Simulation summary

Calculations on TaVN2 (Pmm2) with PET-OMat-S (machine-learned potential) yield a G_H of 223.4 GPa, an E_VRH of 547.3 GPa, a Hill-averaged Poisson ratio of 0.225, a longitudinal wave velocity of the polycrystalline aggregate of 7.580 km/s, a v_t (polycrystal) of 4.516 km/s and a Debye temperature derived from elastic moduli of 694.3 K.